Simulation summary

formula	system	functional	remark	result
gaseous PdS	name: palladium monosulfide	binary-encounter-Bethe (BEB) theory on G0W0 levels//ωB97X-D3(BJ)	not checked against measurements	peak total electron-impact ionization cross section 10.9 Å²; electron energy at the peak of the ionization cross section 70 eV
gaseous GeCl(NMe2)	name: chloro(dimethylamido)germanium	binary-encounter-Bethe (BEB) theory on G0W0 levels//ωB97X-D3(BJ)	this method missed its lab check	peak total electron-impact ionization cross section 15.6 Å²
gaseous CuCl(PMe3)	name: chloro(trimethylphosphine)copper	binary-encounter-Bethe (BEB) theory on G0W0 levels//ωB97X-D3(BJ)	not checked against measurements	peak total electron-impact ionization cross section 19.6 Å²; electron energy at the peak of the ionization cross section 81 eV
gaseous GaH(OiPr)	name: hydrido(isopropoxo)gallium	binary-encounter-Bethe (BEB) theory on G0W0 levels//ωB97X-D3(BJ)	this method missed its lab check	peak total electron-impact ionization cross section 14.2 Å²
gaseous CFCl2Br	name: bromodichlorofluoromethane	binary-encounter-Bethe (BEB) theory on Hartree-Fock orbitals with an ωB97M-V threshold	this method missed its lab check	peak total electron-impact ionization cross section 11.7 Å²
gaseous OsBr4	name: osmium tetrabromide	binary-encounter-Bethe (BEB) theory on G0W0 levels//ωB97X-D3(BJ)	not checked against measurements; a ground state's spin is unsure	peak total electron-impact ionization cross section 23.3 Å²; electron energy at the peak of the ionization cross section 62 eV
gaseous V(OH)(OEt)3	name: triethoxo(hydroxo)vanadium	binary-encounter-Bethe (BEB) theory on G0W0 levels//ωB97X-D3(BJ)	not checked against measurements	peak total electron-impact ionization cross section 28.9 Å²; electron energy at the peak of the ionization cross section 82 eV
gaseous GaHMe2	name: hydridodimethylgallium	binary-encounter-Bethe (BEB) theory on G0W0 levels//ωB97X-D3(BJ)	this method missed its lab check	peak total electron-impact ionization cross section 10.2 Å²